First-principles data

Compound & Case & Method & Remark & Reaction energy ΔE for V_O (charge 0) + ½N₂ → filled site (charge -1) with EF at the conduction band minimum (negative if favourable) [eV] & Reaction energy ΔE for V_O (charge +2) + ½N₂ → filled site (charge -1) with EF at the conduction band minimum (negative if favourable) [eV] \\
\hline
nitrogen-on-oxygen substitutional defect in InGaZnO₄ (amorphous, low density, 5.24 g/cm³) & at an O site originally bonded to Zn at 1.86 Å, Zn at 1.89 Å, In at 2.05 Å & DD-PBE0 & a learned potential made the glass; not checked against measurements, and a related check on crystals missed; one site in one model & 0.00 & -1.62 \\